Simulation summary

zinc-blende CdSe in F-43m / DFT-r2SCAN / Tm 1397 K / isotropic Poisson ratio (VRH) 0.366 / polycrystalline P-wave velocity 3.633 km s⁻¹ / polycrystalline shear wave velocity 1.669 km s⁻¹ / elastic-constant Debye temperature TD 182.4 K [experiment: CdSe (P63mc): Poisson's ratio 0.37, longitudinal speed of sound 3.86 km/s (300 K), Debye temperature 180 K; CdSe (hexagonal, P63mc): melting point 1258 °C; CdSe (hexagonal, class 6mm, P63mc): transverse speed of sound 1540 m/s (piezoelectrically stiffened shear mode v4D)]
2H-SnS2 in P-3m1, +3.6% shear strain between [1-100] and [0001] / PET-OMat-S+D3(BJ) (machine-learned potential) / frequency of the lowest Γ-point optical mode (negative values denote imaginary frequencies) 197.2 cm⁻¹
Mo1 N2 Nb1 in R-3m / PW91 / average volume per atom 10.6 Å^3/atom
Hg5 Pb1 S6 in Pm / PBE+D3(BJ) / formation enthalpy -0.37 eV/atom